DFT results

r2SCAN gives the 11 O atoms (those within 4 Å of the defect) at an O vacancy (charge 0; the missing O was bonded to 2 Ga and 1 Zn; nearest metals Ga at 1.4 Å, Ga at 1.6 Å, Zn at 2.2 Å, Ga at 3.3 Å and In at 3.3 Å) in amorphous InGaZnO4 of low density (5.24 g/cm³) (remark: not checked against measurements; a learned potential made the glass) a mean O 1s binding energy shift in the initial-state approximation, relative to the same atoms without the defect of 0.03 eV.